## Cd₂TeSe [P4/mmm, No. 123]
PBEsol+D3 results
remark: doubtful: it includes the strain energy of another functional's geometry
energy of mixing ΔE_mix (reference states: CdTe and CdSe, both in space group Fm3̄m): 33.82 meV atom⁻¹